Calculated properties

1. dissociative step O$_2$* → 2 O* on the Ir(111) slab precovered to 2.5 Me-amd nm⁻², 1.61 nm² cell, Me-amd: N,N'-dimethylacetamidinate: RPBE//rev-vdW-DF2 (remark: an adsorbed state may be short-lived) energy barrier for the surface reaction from the adsorbed initial state 0.07 eV
2. (Mg, Ti) co-doped layered hexagonal AlN with 16.7% Mg and 16.7% Ti on the cation sites, layers held flat, epitaxially strained to the (0001) plane of the wurtzite phase at +3% biaxial strain, single Al$_{32}$Mg$_8$Ti$_8$N$_{48}$ SQS: r2SCAN+rVV10 ECN(N) 4.3, mean bond distance of N to its bonded neighbours 1.937 Å
3. AuAl$_2$ (purple plague) (space group #225), Ge substitutional on Al (GeAl), chemical-potential range limited by precipitation of the pure elements or by vacancies forming spontaneously, without other compounds as competing phases: RPBE on r2SCAN geometries (remark: not checked against measurements) defect formation energy of dissolved Ge, Au-rich chemical potentials, bulk Ge reference 0.31 eV, defect formation energy of dissolved Ge, Al-rich chemical potentials, bulk Ge reference 0.94 eV
4. amorphous InGaZnO$_4$ surface model (OH coverage = 6.9 nm⁻²), band of the umbrella of CH3 bonded to C (2 modes per cell) at the reacting site before the step O-AlMe(OiPr)* + H2O → O-Al(OH)(OiPr)* + CH4 (earlier: AlMe2(OiPr) monomer binds at O-H and loses Me as CH4), in-plane cell area of 1.2 nm²: r2SCAN+rVV10 (remark: one small patch, and a learned potential made the glass) proportion of the band due to the named motion 75 %